DFT results

Pd6SnBi (No. 123)
functional: r2SCAN
permittivity at 633 nm (ε1): -8.8
permittivity at 633 nm (ε2): 37

Ca2RhIn3 (No. 194)
functional: r2SCAN
permittivity at 633 nm (ε1): -6.0
permittivity at 633 nm (ε2): 21